crystal & space group & case & theory & remark & result \\
\hline
NiTeF2 & P2/c & - & r2SCAN+rVV10 & - & ΔHf -1.54 eV atom⁻¹ \\
Sc5Ag4Si6 (0 0 1) & Immm & terminated by Sc over 2 Ag & DFT (r2SCAN) & - & surface energy σ 1.41 J m⁻² \\
CuCdGaS3 & Cm & (010) surface, ending in CuCdGaS3 over CuCdGaS3, from the bulk band edges & hybrid DFT (HSE06) & - & VBM depth below vacuum 5.62 eV \\
Ba2TiO4 & P21/c & Ti vacancy & hybrid DFT (HSE06) & - & transition level ε(+/0) measured from the VBM 2.06 eV; transition level ε(+/0) measured down from the CBM 3.71 eV; transition level ε(0/2-) measured from the VBM 2.49 eV; transition level ε(0/2-) measured down from the CBM 3.27 eV; transition level ε(2-/4-) measured from the VBM 3.08 eV; transition level ε(2-/4-) measured down from the CBM 2.69 eV \\
Rb2Se2 & P-62m & H interstitial & r2SCAN+rVV10 with HSE06 band edges & further charges may be stable & number of unpaired electrons in the 0 charge state 1; number of unpaired electrons in the -1 charge state 0.00 \\
In3AlSb4 & P-43m & C-on-Sb substitution & r2SCAN+rVV10 with HSE06 band edges & - & transition level ε(0/-) measured from the VBM 0.03 eV; transition level ε(0/-) measured down from the CBM 0.81 eV \\
LaRhC2 (0 0 1) & P41 & terminated by half a layer of La over Rh and, on the other side, terminated by half a layer of La over C & DFT (r2SCAN) & - & surface energy γ̄ (mean of top and bottom surfaces) 1.87 J m⁻²; isotropic part of the mean tensile surface stress 0.1 N/m \\
Ba3NF3 (1 0 0) & P21/m & terminated by F over Ba & DFT (r2SCAN) & - & E_CBM − ESS (lowest unoccupied surface state) 0.17 eV; mean tensile surface stress (τ11 + τ22)/2 -0.3 N/m \\
Sc2O3 (scandia) & - & Sc-vacancy-assisted migration of Sc-site Sn, bixbyite, charge state -2 & RPA+ on r2SCAN's orbitals & this method missed its lab check & migration energy for three-dimensional diffusion 2.89 eV \\
RhSbBr6 & C2 & - & r2SCAN+rVV10 & - & exfoliation energy 12.7 meV/Å^2; exfoliation energy per atom 62 meV per atom; depth of the monolayer valence band maximum below the vacuum level 6.33 eV \\
NbRhGe & F-43m & vacant Rh site & r2SCAN with HSE06 band edges & - & number of unpaired electrons in the +1 charge state 0.00; number of unpaired electrons in the 0 charge state 1 \\
CeFe2Al10 & Cmcm & (111) surface, ending in half a plane of Fe over Al & DFT (r2SCAN) & - & E_vac − EF 3.88 eV \\
monoclinic HfO2 & P21/c & Sn on Hf's site next to interstitial O & hybrid DFT (HSE06) & the host may rearrange around Sn_Hf–O_i(-4) & transition level ε(2-/4-) measured from the VBM 4.63 eV; transition level ε(2-/4-) measured down from the CBM 1.05 eV \\
bixbyite indium(III) oxide & Ia-3 & C-on-O substitution next to a Hf-on-In substitution & DFT (r2SCAN) & the host may rearrange around C_O–Hf_In(+5); C_O–Hf_In(+5) may not be converged & metastable transition level ε(6+/5+) measured from the VBM -0.17 eV; metastable transition level ε(5+/4+) measured from the VBM 1.13 eV \\
8H-silicon carbide & P63mc & H interstitial & r2SCAN with HSE06 band edges & - & transition level ε(+/-) measured from the VBM 1.79 eV; transition level ε(+/-) measured down from the CBM 0.86 eV \\
AuGeAs & C2 & vacant Au site & hybrid DFT (HSE06) & - & transition level ε(0/-) measured from the VBM 0.00 eV; transition level ε(0/-) measured down from the CBM 0.45 eV \\